Computed values

InGa5Sb6 [P-4m2] by mTASK -> calculated E_g^dir 0.531 eV
La2YScO6 [P-6m2] by r2SCAN+D3(BJ) -> formation energy from the elements -3.47 eV/atom
LiZrPtIn [F-43m] by AM05 -> lowest zone-center optical phonon frequency (negative if imaginary) 152.5 cm^-1
CsAuSe3 [C2/c] by PET-OMat-S (machine-learned potential) -> formation energy from the elements -0.51 eV/atom
V2MoS5Te [P3m1] by HISS -> magnetic moment 0.27 μB per atom
chalcopyrite CdSnAs2 [I-42d] by PBEsol (remark: doubtful: differences from other cells or methods may come from unequal k-meshes, smearings or other settings) -> coefficient of linear expansion at 300 K averaged over the three principal axes 4.403 ×10⁻⁶ K⁻¹, macroscopic Grüneisen parameter at 300 K 0.513; vs experiment: linear thermal expansion coefficient 4.7 10⁻⁶/K (300 K)
ordered Mg0.2Hg0.8Se0.2Te0.8 [Imm2] by PBEsol -> lowest zone-center optical phonon frequency (negative if imaginary) 17.14 cm^-1
Nb2SbAu9 [P-3m1] by r²SCAN (remark: doubtful: two programs disagree under PBEsol) -> near-Fermi-level density of states (DOS, window half-width ≈ 0.4 eV) 0.821 states/eV per atom
MgGeN2 [R3m], +1% uniaxial strain along [0001] by r²SCAN -> atomic volume 12.0 Å^3/atom
SrMo2Si2C [P4/mmm] by PBEsol -> near-Fermi-level density of states (DOS, window half-width ≈ 0.2 eV) 0.487 states/eV per atom, polycrystalline shear modulus in the Voigt-Reuss-Hill approximation 103.3 GPa, Young's modulus E in the Hill approximation 253.7 GPa, elastic constant C11 382.3 GPa, elastic constant C12 79.00 GPa, elastic constant C13 70.64 GPa
BaRh3B2 [P6/mmm] by HSE06 -> calculated electronic band gap 0.00 eV
MnPtNi2 [C2/m] by HSE06 -> atomic volume 13.3 Å^3/atom
Pd2Ni4ZnCd5 [I4/mmm] by PBEsol -> bulk modulus K 141 GPa
SrHfAu2Ga2 [P-6m2] by PBEsol -> lowest zone-center optical phonon frequency (negative if imaginary) 74.54 cm^-1, ab-plane electron-phonon resistivity at 300 K 19.13 μΩ cm, phonon-limited resistivity along the c axis at 300 K 27.41 μΩ cm, λ_e-ph 0.216, electron MFP at 300 K 11.78 nm
W2NbIr [P4_2/mmc] by PBEsol -> formation energy from the elements -0.16 eV/atom
KInGe [P-6m2] by r²SCAN -> near-Fermi-level density of states (DOS, window half-width ≈ 0.2 eV) 0.071 states/eV per atom